DFT results

antifluorite dimagnesium carbide, +3% biaxial strain parallel to (001) by GGA-PBEsol => computed band gap Eg 0.5 eV
HfZrAu8 (P4/m) by PBEsol+SOC => computed band gap Eg 0.0 eV